DFT results

Si(100)-(2×1), with one NH2 and one H on each dimer, and every NH2 on the same side of the row, surface Si atom (bonded to N and 2 Si, and to O of the adsorbate; 1.5 Å below the adsorbate-free surface's top heavy atom) beside reacted acetic acid (inserted into a surface Si-Si bond), coverage 0.85 per nm² by r²SCAN ΔSCF on r²SCAN+rVV10 geometries (remark: other products may be lower) => Si 2p3/2 XPS binding energy referred to the vacuum level of the surface before adsorption and calibrated to a single measured peak 104.66 eV, binding energy offset of the silicon 2p3/2 photoemission peak from the substrate's own peak 1.41 eV, Si 2p3/2 XPS shift due to initial-state effects, measured from the substrate's own peak 0.72 eV, core-hole screening contribution to the Si 2p3/2 BE shift relative to the substrate signal 0.69 eV
a-SiO₂ (4.1 OH/nm²), surface Si atom (bonded to 3 O, and to O of the adsorbate; 1.6 Å below the adsorbate-free surface's top heavy atom) beside reacted Hf(OEt)4 (split into C6H15HfO3 (on O) and C2H5O (on Si)), coverage 0.34 per nm² by r²SCAN ΔSCF on r²SCAN+rVV10 geometries (remark: its lab check passed, but had no case like this; one small patch, and a learned potential made the glass; the surface is metastable, as it has a lower form; other products may be lower) => Si 2p3/2 XPS binding energy referred to the vacuum level of the surface before adsorption and calibrated to a single measured peak 108.83 eV, binding energy offset of the silicon 2p3/2 photoemission peak from the substrate's own peak -0.03 eV, Si 2p3/2 XPS shift due to initial-state effects, measured from the substrate's own peak -0.04 eV, core-hole screening contribution to the Si 2p3/2 BE shift relative to the substrate signal 0.01 eV